crystal & symmetry & method & density [g/cm³] & energy above competing phases [meV/atom] & cohesive energy [eV/atom] & states at Fermi level [per eV per atom] \\
\hline
Ca3Rh4Sn4 & I-43m & DFT-r2SCAN & 6.57 & 19 & 4.42 & 0.41 \\